crystal & space group & functional & result \\
\hline
VWGe$_4$ & C2/m, #12 & N12 & density of electronic states g(E) within roughly 0.4 eV on either side of the Fermi level 0.367 states/eV per atom \\
TiTa$_2$CN$_2$ & P$\bar{3}$m1, #164 & PET-OMAD-S (machine-learned potential) & Voigt–Reuss–Hill shear modulus 142.8 GPa; polycrystalline Young's modulus (Hill) 368.4 GPa; elastic stiffness c11 470.5 GPa; elastic stiffness c12 177.5 GPa; elastic stiffness c13 229.9 GPa; elastic stiffness c33 418.3 GPa \\